First-principles data

Crystal & System & Functional & Remark & Thermochemical threshold at 0 K [eV] \\
\hline
electron-impact ion-pair formation from gas-phase InCl(NH$_{2}$) giving In(NH$_{2}$)⁺ and Cl⁻ & - & CCSD(T)//ωB97X-D3(BJ) & not checked against measurements & 6.58 \\
the gas-phase dissociative ionization e⁻ + Ta(O)Me → TaO + CH3⁺ + 2 e⁻ & - & ωB97M-V//ωB97X-D3(BJ) & not checked against measurements; spin-contaminated & 12.34 \\
the gas-phase dissociative ionization e⁻ + BF3(NCMe) → BF3 + MeCN⁺ + 2 e⁻ & NCMe: acetonitrile & B2GP-PLYP-D3(BJ)//ωB97X-D3(BJ) & not checked against measurements & 12.36 \\
gas-phase ion-pair formation e⁻ + Zr(NMe2)(OH) → Zr(OH)⁺ + NMe2⁻ + e⁻ & - & CCSD(T)//ωB97X-D3(BJ) & not checked against measurements; a ground state's spin is unsure & 9.57 \\
gas-phase electron-impact dissociative ionization e + LuOF → LuF⁺ + O + 2e & - & B2GP-PLYP-D3(BJ)//ωB97X-D3(BJ) & not checked against measurements & 12.14 \\
the gas-phase dissociative ionization e⁻ + IrF3 → IrF2 + F⁺ + 2 e⁻ & - & ωB97M-V//ωB97X-D3(BJ) & not checked against measurements & 20.42 \\
gas-phase dissociative ionization e⁻ + AlMe(NH2)2 → Al(NH2)2 + CH3⁺ + 2 e⁻ & - & ωB97M-V//ωB97X-D3(BJ) & not checked against measurements & 13.50 \\
Br-loss channel forming WO$_{2}$Br⁻ in DEA to gaseous WO$_{2}$Br$_{2}$ & - & PBE0-D3(BJ)//ωB97X-D3(BJ) & not checked against measurements & 1.56 \\
gas-phase dissociative ionization e⁻ + RhMe(CO) → RhMe + CO⁺ + 2 e⁻ & - & ωB97M-V//ωB97X-D3(BJ) & not checked against measurements; a ground state's spin is unsure & 16.04 \\
dissociative attachment process e + ZnHI → I⁻ + ZnH in the gas phase & - & ωB97M-V//ωB97X-D3(BJ) & not checked against measurements & 0.44 \\
the gas-phase dissociative ionization e⁻ + Hdmap → CH2NMe2⁺ + CH3CHOH + 2 e⁻ & parent molecule: 1-dimethylamino-2-propanol & ωB97M-V//ωB97X-D3(BJ) & - & 8.85 \\
the gas-phase dissociative electron attachment e⁻ + AlH(OH) → AlH + OH⁻ & - & ωB97M-V//ωB97X-D3(BJ) & not checked against measurements & 2.16 \\
electron-impact ionization of GeH$_{2}$(OH$_{2}$)(g) with fragmentation (ion: GeH$_{2}$⁺ as weakly associated fragments, neutral: H$_{2}$O, outgoing electrons: 2) & - & r²SCAN-D4//ωB97X-D3(BJ) & not checked against measurements & 9.48 \\
gas-phase electron-impact dissociative ionization Y(SH) + e⁻ → SH⁺ + Y + 2e⁻ & - & B2GP-PLYP-D3(BJ)//ωB97X-D3(BJ) & not checked against measurements; an atom's spin-orbit lowering may be too small & 14.26 \\
electron-impact fragmentation of Fe(CO)$_{2}$ gas into the anion Fe(CO)⁻ and the cation CO⁺ & - & ωB97M-V//ωB97X-D3(BJ) & not checked against measurements; spin-contaminated & 14.70 \\
gas-phase ion-pair formation e⁻ + GeMeEt → GeMe⁺ + C2H5⁻ + e⁻ & - & r²SCAN-D4//ωB97X-D3(BJ) & not checked against measurements & 9.90 \\
electron-induced loss of a singly charged chlorine cation from gas-phase AsCl$_{2}$(SH) leaving neutral AsCl(SH) and 2 free electrons & - & r²SCAN-D4//ωB97X-D3(BJ) & not checked against measurements & 16.17 \\
dissociative attachment process e + BF$_{2}$(OH) → F⁻ + BF(OH) in the gas phase & - & ωB97M-V//ωB97X-D3(BJ) & not checked against measurements & 3.95 \\
the gas-phase dissociative ionization e⁻ + SiOBr2 → SiOBr⁺ + Br + 2 e⁻ & - & PBE0-D3(BJ)//ωB97X-D3(BJ) & not checked against measurements & 12.70 \\
gas-phase dissociative ionization e⁻ + Hf(NH2)(NMe2)3 → Hf(NH2)(NMe2)2⁺ + NMe2 + 2 e⁻ & - & PBE0-D3(BJ)//ωB97X-D3(BJ) & not checked against measurements & 9.32 \\
gas-phase ion-pair formation e⁻ + CoCp(CO)(N2) → CoCp(CO)⁻ + N2⁺ + e⁻ & - & r²SCAN-D4//ωB97X-D3(BJ) & not checked against measurements; the double hybrid and the other functionals disagree; a ground state's spin is unsure & 15.26 \\
dissociative attachment process e + NbOCl$_{2}$ → O⁻ + NbCl$_{2}$ in the gas phase & - & PBE0-D3(BJ)//ωB97X-D3(BJ) & not checked against measurements & 5.75 \\
the gas-phase ion-pair formation e⁻ + TaCl4(OSiMe3) → TaCl4⁻ + OSiMe3⁺ (rearranged) + e⁻ & - & r²SCAN-D4//ωB97X-D3(BJ) & not checked against measurements; a ground state's spin is unsure & 9.30 \\
electron-impact ion-pair formation from gas-phase SI$_{2}$ giving SI⁺ and I⁻ & - & ωB97M-V//ωB97X-D3(BJ) & not checked against measurements & 7.66 \\